Simulation summary

Compound  System  Functional  Remark  Most stable defect charge state with the Fermi energy at the amorphous InGa3Zn2O8 valence-band edge [e]  Defect charge state with the Fermi level at the conduction band edge of amorphous InGa3Zn2O8 [e]
O interstitial near the amorphous Al2O3/amorphous InGa3Zn2O8 interface  0.9 Å into the amorphous InGa3Zn2O8 from interface 2, bonded to 1 Al + 1 Ga + 1 O at charge +2, bonded to 1 Ga + 1 In + 1 Zn at charge -2  TASK  one site in one model; shallow levels aren't counted; includes a wider rearrangement of the stack; the defect moves or rebonds away from this site; its depth differs with its charge  0.00  -2
W_Ga near the a-HfO2/a-InGa3Zn2O8 interface  1.5 Å deep in a-InGa3Zn2O8, measured from interface 1  TASK  one site in one model; shallow levels aren't counted; includes a wider rearrangement of the stack  3  2